Calculated properties

compound; symmetry; theory; result
LaAg; Pm3̄m, #221; r2SCAN; "D(E) averaged from about 0.2 eV below to about 0.2 eV above EF 0.845 states/eV per atom; ⟨vF⟩ 5.283 10⁵ m/s"
GaBiO₂S; P4mm, #99; PBEsol; "elastic tensor component C13 62.50 GPa; elastic tensor component C33 136.1 GPa; elastic tensor component C44 31.06 GPa; polycrystalline Poisson's ratio ν (Hill average) 0.316; isotropic aggregate VP 4.826 km/s; transverse sound velocity vt of the polycrystalline aggregate 2.504 km/s"